r2SCAN predicts that cesium silver iodide (CsAgI2) (P4/nmm) (remark: doubtful: two programs disagree under PBEsol) has an electron effective mass of 0.42 m_e.
CHGNet 0.3.0 (machine-learned potential) gives CoPd3 (P4/mmm) a lowest optical phonon at the zone centre (negative if imaginary) of 65.77 cm⁻¹.
PET-MAD-S 1.6 (machine-learned potential) gives rubidium beryllium phosphide (Rb4BeP2) (R-3m) a bulk modulus of 17 GPa.
M06-HF gives Ba3SSe2 (P-3m1) a calculated band gap of 7.46 eV.
PBEsol predicts that AuBi intermetallic (Cmcm) has a density of 13.25 g/cm³, a mean distance to the nearest neighbour of 2.788 Å, a lattice constant a of 5.652 Å, a lattice constant c of 4.578 Å and a mean distance from the Bi site to its 5 nearest neighbours of 2.939 Å.
PBEsol predicts that MoPt3Al2 intermetallic (P4/mmm) (at the lattice parameters of MoRu3Al2) has a magnetic moment of 0.04 μB/atom.
PBEsol gives MoAu intermetallic (Pmmn) a volume of 16.2 Å³/atom.
PBEsol gives MnIrCoGe (F-43m) (at 12 GPa) a magnetic moment of 1.25 μB/atom.